Computed values

1. VWN2 (100) surface (Imm2, #44), film thickness 7.0 Å: GGA-PBEsol surface energy 3.0 J m-2
2. PtSn4 (001) surface (Ccce, #68), film thickness 12.8 Å: GGA-PBEsol density of electronic states g(E) within roughly 0.2 eV on either side of the Fermi level 0.474 states/eV per atom